ordered In0.5Ga0.5S (space group R3m); LDA (VWN); calculated Eg (direct) 0.701 eV
ordered Sn0.5Ge0.5Se0.5Te0.5, two-dimensional structure, +1.6% uniaxial strain along a shortest lattice vector, other dimensions held; HSE06@PBE; calculated Eg (direct) 1.030 eV
Al2O6PbSr (space group Imm2), at 3 GPa; GLLB-SC; calculated Eg (direct) 1.203 eV
ordered Cd0.75Zn0.25Se (space group Pm); MS2; calculated Eg (direct) 1.002 eV
ordered Hf0.25Ti0.75S2 (space group P-4m2); DFT (PBE) (remark: doubtful: the gap is so narrow that the bands may be crossed or inverted); calculated Eg (direct) 0.120 eV
GaIn5SSe5 (space group P3m1), +1.5% uniaxial strain along [1-100]; PBE+D3(BJ); calculated Eg (direct) 0.153 eV
Al2Ga3InN6 (space group Cm), +2% uniaxial strain along [010]; rSCAN; calculated Eg (direct) 2.270 eV
WCrS4 (space group P-6m2); rev-vdW-DF2; calculated Eg (direct) 0.511 eV